Formula  Space group  Method  Result
Sr2AuIn6  P-3m1  r2SCAN  unscreened plasma energy of the conduction electrons 4.94 eV; lowest of the three principal unscreened plasma energies 4.50 eV; lowest plasmon energy 10.95 eV; −Re(ε)/Im(ε) at a wavelength of 633 nm 0.74; solar absorptance of an opaque sample 29 %; visible light transmission (VLT) through a 10 nm film 28 %
CsNiS  C2/m  r2SCAN+rVV10  Vzz at the Cs nucleus 6.35 ×10²¹ V/m²; EFG asymmetry parameter η at the Cs site 0.69; unsigned quadrupole coupling constant (QCC) of Cs 0.527 MHz; highest nuclear quadrupole resonance frequency of cesium 0.107 MHz; Vzz at the Ni nucleus -6.06 ×10²¹ V/m²; EFG asymmetry parameter η at the Ni site 0.90
FeOF  P41212  HSE06  calculated E_gap 3.5 eV
YMnCuGe2  I-4m2  r2SCAN  unsigned quadrupole coupling constant (QCC) of Ge 33.7 MHz; highest nuclear quadrupole resonance frequency of germanium 5.13 MHz